When Cu6GeMoS8 (P6_3mc) (at 600 K) is calculated with r2SCAN, the median mean free path of heat carriers is 59 nm, the median group velocity of heat-carrying phonons is 2.2 km s⁻¹ and the median relaxation time τ of the heat carriers is 26 ps. When CrF2O8P2V (P-1) (at 600 K) is calculated with r²SCAN+U, the median mean free path of heat carriers is 12 nm, the median group velocity of heat-carrying phonons is 3.7 km s⁻¹ and the median relaxation time τ of the heat carriers is 3.2 ps. We ran r2SCAN on KLaO3Pd (C2/m) (at 300 K) and found that its median mean free path of heat carriers is 33 nm, its median group velocity of heat-carrying phonons is 2.9 km s⁻¹ and its median relaxation time τ of the heat carriers is 11 ps. When Ba6S14Zn6Zr (I4/mcm) (at 600 K) is calculated with r²SCAN+rVV10, the median mean free path of heat carriers is 11 nm, the median group velocity of heat-carrying phonons is 2.5 km s⁻¹ and the median relaxation time τ of the heat carriers is 3.6 ps. We ran r2SCAN on O6Pt3Zn (Cmmm) (at 300 K) and found that its median mean free path of heat carriers is 110 nm, its median group velocity of heat-carrying phonons is 2.9 km s⁻¹ and its median relaxation time τ of the heat carriers is 33 ps. When SrScSi4N7 (P63mc) (at 600 K) is calculated with r2SCAN, the median mean free path of heat carriers is 17 nm, the median group velocity of heat-carrying phonons is 4.5 km s⁻¹ and the median relaxation time τ of the heat carriers is 4.6 ps. When cadmium ferrite (CdFe2O4) (at 600 K) is calculated with r²SCAN+U, the median mean free path of heat carriers is 32 nm, the median group velocity of heat-carrying phonons is 3.0 km s⁻¹ and the median relaxation time τ of the heat carriers is 8.7 ps. When InGa2Sb3 (Cc) (at 300 K) is calculated with r²SCAN+rVV10, the median mean free path of heat carriers is 340 nm, the median group velocity of heat-carrying phonons is 2.1 km s⁻¹ and the median relaxation time τ of the heat carriers is 150 ps.